Task: estimate the M05-2X result for Br3IMgRb2 [No. 71] (under 4.5 GPa).
Answer: theoretical band gap 7.42 eV

Q: What does AM05 give for Al2IrMn2PtRh2 [No. 115]?
A: The theoretical band gap is 0.00 eV.

Q: What does mBJ give for AlCdInS2Te2 [No. 5]?
A: The theoretical band gap is 2.04 eV.

Task: estimate the HSE06 result for Pb2S2SeZn [No. 36] ((001) in-plane biaxial strain of -1.5%, no out-of-plane cell relaxation).
Answer: theoretical band gap 1.47 eV

Q: What does PBE0 give for BiInS3Sb2Te3 [No. 8] (Cm site ordering, fraction of unlike pairs = 100%)?
A: The theoretical band gap is 1.46 eV.

Task: estimate the PBEsol result for Ga8Al4AsPSb10 [Cm].
Answer: theoretical band gap 0.00 eV

Task: estimate the HSE12s result for RbNa2Bi [Pmmn].
Answer: theoretical band gap 0.32 eV

Task: estimate the AM05 result for AsBiPbSe5 [No. 2].
Answer: theoretical band gap 0.80 eV

Q: What does SCAN give for Ba2OS [No. 51]?
A: The theoretical band gap is 1.70 eV.

Q: What does HSE06 give for SrYF5 [Immm]?
A: The theoretical band gap is 8.49 eV.

Q: What does HSE06+D3(BJ) give for O2Te [No. 5]?
A: The theoretical band gap is 3.96 eV.
In experiments on O2Te (α, P41212), the optical gap is 3.75 eV.

Task: estimate the HSE06 result for ordered Ba1.5Sr0.5FeO3 [No. 5].
Answer: theoretical band gap 1.15 eV